Al1 Ga35 Se36 (space group #156)
functional: HSE06+D3
average volume per atom: 24 A^3/atom